Crystal, Symmetry, Case, Theory, Remark, Result
I6KMnSb, P312, -, r²SCAN+rVV10, doubtful: it includes the strain energy of another functional's geometry, formation energy -1.1 eV/atom
Ag7In6, R-3m, "neutral Ag vacancy (6-fold site), 26-atom cell, Ag-rich", r²SCAN+SOC, doubtful: it includes the strain energy of another functional's geometry, formation energy 0.5 eV